Formula	Symmetry	Case	Theory	Remark	Result
the aqueous cleavage of the Ge-Si bond of GeH(OH)2-SiH3 (a cluster model of SiGe) by HF2⁻	-	3 further explicit waters, etchant at 1 mol/L, direct path with no adduct	ωB97M-V/C-PCM//B3LYP-D4	this method missed its lab check	G(reactant complex) − G(separated reactants) at 25 °C 17.0 kJ mol⁻¹; Gibbs energy of the first transition state relative to the separated reactants (Ge-F forms, Ge-Si breaks and 2 H transfers, 25 °C) 138.9 kJ/mol; G(intermediate) − G(separated reactants) at 25 °C (bond broken, new group on the center) 131.7 kJ mol⁻¹; G(TS2, 3 H transfers) − G(separated reactants) at 25 °C 132.4 kJ mol⁻¹; ΔG of the product complex vs. separated reactants (25 °C) -34.1 kJ mol⁻¹
gas-phase dissociative ionization e⁻ + PH(OMe) → P(OMe) + H⁺ + 2 e⁻	-	-	ωB97M-V//ωB97X-D3(BJ)	not checked against measurements	thermodynamic threshold energy at 0 K 16.61 eV
Ru(0001), with a quarter layer of O in hcp hollows (2×2)	-	reaction SiMe3(NMe2) → SiMe3* + NMe2* (dissociative adsorption), 1.01 nm² cell	r²SCAN+rVV10	-	ZPE correction to the activation barrier, relative to the adsorbed state -0.04 eV; ZPE contribution to the saddle-point energy relative to the separated reactants -0.05 eV; ΔE_ZPE of adsorption, prior to reaction -0.01 eV; change in zero-point energy from the separated reactants to the product -0.02 eV
BiAuCa	#186	r2SCAN structure	LAK	without dispersion, so weakly bound layers or chains may lie too far apart; its Fermi surface is small, so slight doping could change this greatly	ρ₀λ product along a (constant mean free path approximation) 165 ×10⁻¹⁶ Ω m²; ρ₀λ product along c (constant mean free path approximation) 338 ×10⁻¹⁶ Ω m²; ρ·λ (constant-MFP model, with ρ taken as 3/Tr σ) 199 ×10⁻¹⁶ Ω m²
transition state of the gas-phase oxidative addition Ru(C2H5)Cp(CO) + SiH2Cl2 → RuH(SiHCl2)(C2H5)Cp(CO)	-	singlet path	ωB97X-D3(BJ)	-	r(Si–H) for the bond being broken 1.47 Å; Si–H Mayer BO (bond being broken) 0.88; interatomic distance R(Ru-Si) of the incipient bond 3.40 Å; Mayer bond order (MBO) of the Ru–Si bond being formed 0.08; interatomic distance R(Ru-H) of the incipient bond 2.60 Å; Mayer bond order (MBO) of the Ru–H bond being formed 0.05
Nb-for-Ta substitution in amorphous TaN	-	mean over sites	r²SCAN	not checked against measurements; a learned potential made the glass; sites were chosen for an easy hop of the host's atom	impurity–vacancy binding energy with a neighboring V_Ta (positive values mean attraction) -0.08 eV; jump barrier into an adjacent tantalum vacancy 1.56 eV; relative activation energy for vacancy hopping vs Ta (barrier difference less binding) -0.11 eV
amorphous phase of Mo₆₅P₃₅	-	melt-quenched	GGA-PBEsol	a learned potential made the glass	smallest distance between two phosphorus atoms 2.22 Å; shortest P–Mo distance 2.26 Å; smallest distance between two molybdenum atoms 2.46 Å
gas-phase dissociative ionization e⁻ + TaCl4(NHtBu) → TaCl4 + NHtBu⁺ (rearranged) + 2 e⁻	-	-	B2GP-PLYP-D3(BJ)//ωB97X-D3(BJ)	not checked against measurements	thermodynamic threshold energy at 0 K 8.58 eV
clean W(110)	-	ordered monolayer of the carboxylic acid C13H26O2 (R-COOH → RCOO* + ½ H2, R = dodecyl), 3.54 molecules per nm², 1 per cell	optB88-vdW on rev-vdW-DF2 geometries	not checked against measurements; a carboxylate has bent over, and binds through its carbon too; a packing with broken molecules is lower, so the layer may not last	ΔE_rxn per molecule (vs uncoated surface + gas, negative if favourable) -3.63 eV
the gas-phase reaction Hf(OtBu)4 + H2O → Hf(OH)(OtBu)3 + tBuOH	-	-	transition-state theory on PBE0-D3(BJ)	not checked against measurements; the saddle lies below the separated products; the reactants first form a complex; the barrier from the reactants' complex may be much higher	log10 of the pseudo-first-order rate constant in s⁻¹ at 100 Pa of co-reactant and 200 °C 0.7; log10 of the pseudo-first-order rate constant in s⁻¹ at 100 Pa of co-reactant and 300 °C 0.5; log10 of the pseudo-first-order rate constant in s⁻¹ at 100 Pa of co-reactant and 400 °C 0.4
monoclinic P21/c phase of Hf₀.₅Zr₀.₅O₂ with 12.5% substitutional P on the cation sublattice, compensated by vacancies on 3.12% of the same sublattice	-	stress-free, one quasi-random Zr14Hf13P4O64 cell	LDA	not checked against measurements	pseudocubic short-axis length 5.038 Å; length of the middle pseudocubic axis 5.072 Å; longest pseudocubic lattice constant 5.272 Å
a-SiO₂ with a surface OH coverage of 4.1 per nm²	-	reaction Ru(tmm)(CO)3 → Ru(tmm)(CO)2* + CO (Ru(tmm)(CO)3 = tricarbonyl(trimethylenemethane)ruthenium) at a full inhibitor layer of butylphosphonic acid (bound by BuPO3H2 + OH* → PC4H10O3* + H2O; 3.4 per nm²), 1.45 nm² cell, gas at 10 Pa	transition-state theory on ωB97M-V//r²SCAN+rVV10	not checked against measurements; from a constrained structure, not a true saddle; one patch of a glass that a learned potential made; the final products' energy is unknown; the slab has a lower form; with estimated vibrations	log10 of the site-normalized net reaction rate in s⁻¹ at 150 °C, with competing channels neglected -33.2; log10 of the site-normalized net reaction rate in s⁻¹ at 250 °C, with competing channels neglected -27.2; log10 of the site-normalized net reaction rate in s⁻¹ at 350 °C, with competing channels neglected -23.1